Within rev-vdW-DF2//r2SCAN+rVV10, the reaction O-H* + Ru(tmm)(CO)3 → O-Ru(CO)3(tmm·H)* (Ru(tmm)(CO)3 = tricarbonyl(trimethylenemethane)ruthenium) at a full inhibitor layer of phenylphosphonic acid (bound by PhPO3H2 + OH* → PC6H6O3* + H2O; 3.4 per nm²), less one molecule per cell, on amorphous SiO2 film surface with an areal OH density of 4.1/nm² (1.45 nm² cell) (remark: not checked against measurements; one patch of a glass that a learned potential made; the slab has a lower form) is found to have an apparent barrier (transition state vs. separated reactants) of 0.95 eV, an activation barrier relative to the adsorbed state of 1.69 eV, a transition-state destabilization by the inhibitor (positive if raised), inhibited minus uninhibited surface at their respective best sites of 0.72 eV and an energy of the adsorbed products relative to the separated reactants of 0.35 eV. Within transition-state theory on ωB97M-V//r2SCAN+rVV10, the reaction O-H* + HfCl4 → O-HfCl3* + HCl at a full inhibitor layer of (dimethylamino)trimethylsilane (bound by SiMe3(NMe2) + H* → SiC3H9* + C2H7N; 3.1 per nm²), less one molecule per cell, on hydroxylated monoclinic HfO2(-111), with 2.3 terminal OH and 2.3 bridging OH per nm² (1.31 nm² cell, gas at 10 Pa) (remark: not checked against measurements; from a constrained structure, not a true saddle; the reference layer relaxed to a lower form; with estimated vibrations) is found to have a log10 of the net rate per site in s⁻¹ at 150 °C, for this reaction in the absence of competing ones of -5.0, a log10 of the net rate per site in s⁻¹ at 250 °C, for this reaction in the absence of competing ones of -1.4 and a log10 of the net rate per site in s⁻¹ at 350 °C, for this reaction in the absence of competing ones of 1.0.